- Ge(100)-(2×1) with each dimer capped by two Cl, one per atom, plus 18.8 adsorbed O per nm², A = 1.28 nm² per surface cell: r2SCAN+rVV10 (remark: a rebuilt layer, which a real surface needn't reach) Bader charge averaged over added oxygen atoms that each bind 2 Ge and sit over 0.6 Å below one or more of those -1.27 e, average bond distance r(O–Ge) for added O located more than 0.6 Å below the topmost of its 2 bonded Ge 1.766 Å
- bare θ-TaN(0001), ending in Ta, ordered monolayer of the phosphonic acid C6H7O3P (R-PO(OH)2 → RPO3H* + ½ H2, R = phenyl), 3.84 molecules per nm², 2 per cell: rev-vdW-DF2 (remark: not checked against measurements) Φ$_{bare}$ 5.28 eV
- interstitial Ir in amorphous SrTiO$_{3}$, charge state 0, averaged over the lowest-energy site in each cell: r2SCAN+rVV10 on r2SCAN geometries (remark: not checked against measurements; a learned potential made the glass) solution energy referenced to bulk Ir 3.28 eV, E$_{sol}$ (ref. free Ir atom) -4.29 eV
- MoSi$_{2}$(10$\bar{1}$1) surface reaction PH$_{3}$* → PH$_{2}$* + H* (hexagonal crystal structure, Si-terminated slab): r2SCAN+rVV10//rev-vdW-DF2 (remark: the same calculation in rev-vdW-DF2 missed its lab check) forward barrier E$_{a}$,fwd, referenced to the adsorbed reactant 0.52 eV, E$_{a}$,app (from the gas-phase reactant) -0.61 eV
- hydroxyl-covered (0001) face of alpha-Al$_{2}$O$_{3}$ bearing 15.3 bridged OH groups per square nanometre, N atom (in NH; bonded to H, and to O of the surface; donating an H bond to O) of reacted atomic N (turned into NH (with H from the slab, on O)), θ = 0.73 nm⁻²: HSE06 ΔSCF on r2SCAN+rVV10 geometries (remark: not checked against measurements; other products may be lower; less sure, as electrons probably drifted into a level that the hole pulls down; about the mean of a spin-split line) nitrogen 1s core-electron binding energy shift (ΔCEBE) from N bonded to 3 H in gaseous NH$_{3}$ -1.57 eV
- ring opening of Si(OH)$_{2}$O(SiH$_{2}$O)$_{2}$, a cluster model of strained SiO$_{2}$, by H$_{2}$PO$_{4}$⁻ in aqueous solution at the Si–O bond of Si(OH)$_{2}$-O, microsolvated by 3 extra waters, 1 mol/L etchant, associative route: LC-ωPBE-D3(BJ)/SMD//B3LYP-D4 (remark: this method missed its lab check) free energy of activation ΔG$_{act}$ (25 °C, max. rise from reactants or any prior minimum) 56.7 kJ mol⁻¹, log10 k (Eyring, per bond, k in s⁻¹, 25 °C, 1 M etchant) 2.9
- TaTiN$_{2}$ (I4$_{1}$/amd), Si diffusing interstitially, atomically ordered alloy: optB86b-vdW on r2SCAN geometries (remark: not checked against measurements) E$_{int}$ − E$_{min}$, with E$_{int}$ for the true interstitial and E$_{min}$ for the lowest-energy form, on a host site 0.15 eV
- a-GaZnO (Ga:Zn = 5:1), O atom (bonded to 2 Ga and 1 Zn; 2.97 Å from the defect) at an O vacancy with one H 2.8 Å away (charge -1; as H on metal; the missing O was bonded to 3 Ga; the metals nearest to the vacant site are Ga at 1.5 Å, Ga at 1.6 Å, Ga at 2.3 Å, Ga at 2.9 Å and Ga at 3.1 Å): LAK on r2SCAN geometries (remark: such values missed their lab check; a learned potential made the glass; metals trap two of the electrons) oxygen-17 quadrupolar coupling C_Q 5.98 MHz